First-principles data

With DFT (PBE), we obtain for Ru$_{2}$Al$_{3}$ in #139 an average DOS within approximately ±0.2 eV of the Fermi level of 0.279 states/eV per atom, an orientationally averaged unscreened plasma frequency of 4.223 eV, an ab-plane unscreened plasma frequency of 4.743 eV, a c-axis unscreened plasma energy of 2.920 eV, a ρ$_{0λ}$ averaged over transport directions of 17.05 10⁻¹⁶ Ω m² and a (ρλ)_ab of 13.88 10⁻¹⁶ Ω m².